Simulation summary

Task: estimate the HSE06 hybrid DFT result for LaTeCl (P4/nmm).
Answer: calculated minimum direct energy gap 1.17 eV and calculated E<sub>g</sub>^SOC 0.85 eV

Q: What does r2SCAN+rVV10 give for orthorhombic Rb<sub>2</sub>Be<sub>2</sub>O<sub>3</sub> (Immm, no. 71)?
A: The mass per unit volume is 2.97 g/cm3 and the atomisation energy per atom is 4.84 eV atom⁻¹.

Task: estimate the a model fitted to full electron-phonon transport (PBEsol, on bands fitted to HSE06's) result for CaCdGe2O6 (R3) (carriers: electrons).
Answer: n-type PF_max (averaged over directions, model fitted to full electron-phonon matrix elements) 3.9 μW/(cm K²)

Task: estimate the r2SCAN meta-GGA result for cubic Li<sub>2</sub>RhSi (F-43m, no. 216).
Answer: mean atomic volume 12 Å³/atom

Task: estimate the r2SCAN meta-GGA result for cubic Ti<sub>2</sub>NbRe (Fm-3m, no. 225).
Answer: formation energy -0.1 eV atom⁻¹

Task: estimate the DFT (PBEsol) result for LiScHf2N4 (I-4m2).
Answer: mass per unit volume 8.78 g/cm3 and DOS at the Fermi level 0.10 per eV per atom

Task: estimate the DFT (PBE) result for rhombohedral RbAgCd<sub>4</sub>As<sub>2</sub> (R-3m, no. 166).
Answer: magnetic moment 0.0 Bohr magnetons per atom

Q: What does r2SCAN meta-GGA give for orthorhombic Rh<sub>4</sub>InAs<sub>3</sub> (Imm2, no. 44)?
A: The magnetic moment is 0.0 Bohr magnetons per atom.

Task: estimate the r2SCAN+rVV10 result for tetragonal K<sub>4</sub>Sr<sub>2</sub>Sb<sub>2</sub>O (I4/mmm, no. 139).
Answer: magnetic moment 0.0 Bohr magnetons per atom

Task: estimate the r2SCAN, with a core hole result for L12 LiAu<sub>3</sub> (element: Au).
Answer: site-averaged gold 4f7/2 XPS binding energy calculated with a core hole 84.14 eV and range of Au 4f7/2 core-level binding energies across sites 0.00 eV

Task: estimate the HSE06 hybrid DFT result for orthorhombic Zn<sub>3</sub>SeS<sub>2</sub> (Cmc2<sub>1</sub>, no. 36).
Answer: mean atomic volume 21 Å³/atom

Task: estimate the a calculation of effective masses (r2SCAN on HSE06+D3's structure, without spin-orbit coupling) result for rhombohedral GaPSe<sub>3</sub> (R-3, no. 148).
Answer: average hole effective mass 1.29 m_e, conduction-band density of states effective mass 3.01 m_e, minimum directional electron effective mass 0.47 m_e, electron effective mass in the heaviest direction 2.32 m_e, CB to CB+1 separation ΔE at the CBM k-point 0.18 eV and hole DOS mass 3.31 m_e